Computed values

* ordered MnSe0.5Te0.5 (Pmmn, No. 59): r2SCAN (remark: not the ground state) first-shell Mn bond distance (max.) 2.962 Å